DFT results

Calculations on VSc3O6 (R-3) with r2SCAN+U yield an electrons per atom (filled shells, Sc 3d) of 1.2, a band centre from the valence band top (filled shells, Sc 3d) of -4.62 eV, an electrons per atom (filled shells, V 3d) of 3.1, a band centre from the valence band top (filled shells, V 3d) of -2.55 eV, an electrons per atom (filled shells, O 2p) of 5.0 and a band centre from the valence band top (filled shells, O 2p) of -4.20 eV.
Calculations on Cu3Y (Pmmn) with DFT-r2SCAN yield a nearest neighbours (Cu–Cu) of 2.48 Å and a nearest neighbours (Y–Cu) of 2.95 Å.
With r2SCAN+U, we obtain for HfMnMg2O6 (R3) a Curie temperature of 7.0 K, a mean field temperature of 8.8 K, a Curie Weiss temperature of 8.8 K, a magnon bandwidth of 3.0 meV, a spin wave stiffness of 9.9 meV Å² and an exchange stiffness of 0.11 pJ/m.
With r2SCAN+U, we obtain for BaCu2P2O8 (P-1) a net moment of 0.00 μB/atom.